Calculated properties

According to r2SCAN meta-GGA, Co substituting for Se (site 1 of 3) in HfSe3 [P21/m] (1 in 24) (remark: doubtful: the moment doesn't fit the electron count, so bands are partly filled on this k-mesh) has a net spin magnetization integrated over the cell of 2 μB and a maximum spin magnetic moment on a single atom of 1.867 μB. According to PET-MAD-S 1.6 (machine-learned potential), the (101) surface of AgBiF4 [P4/mmm] (9.8 Å film) has a surface energy γ of 0.4 J/m². According to GGA-PBEsol, the (001) surface of WSTe [F-43m] (10.2 Å film) has a work function Φ of 4.8 eV. According to HSE06 hybrid DFT, monoclinic BaGe<sub>3</sub>Se<sub>4</sub> [No. 6] has a computed max. energy gap near E<sub>F</sub> of 1.055 eV and a computed energy gap between occupied and unoccupied states of 1.055 eV. According to r2SCAN meta-GGA, the point defect In<sub>Pd</sub> in hexagonal VPd<sub>3</sub> [No. 194] (1 of 18 replaced) has a density of states within about 0.4 eV of the Fermi energy of 0.774 states/eV per atom, a spin polarization ratio near the Fermi energy of 57.27 %, a net spin magnetization integrated over the cell of 10.42 μB and a maximum spin magnetic moment on a single atom of 1.814 μB. At the HSE06 hybrid DFT level, the neutral point defect V<sub>In</sub> in tetragonal Y<sub>4</sub>InSe<sub>3</sub> [No. 139] (32-atom cell, μ<sub>i</sub> = μ<sub>i</sub>(pure element)) (remark: doubtful: it includes the strain energy of another functional's geometry) shows a defect formation enthalpy ΔH<sub>f</sub> of 2.0 eV. According to r2SCAN+SOC, a (110)-oriented surface of cubic TiIrPdCu [No. 216] (10.7 Å thick) has a work function Φ of 4.6 eV. At the rev-vdW-DF2 level, the (111) surface of Sc3Sn [Pm-3m] (7.7 Å film) (remark: doubtful: it includes the strain energy of another functional's geometry) shows a surface energy γ of 1.2 J/m².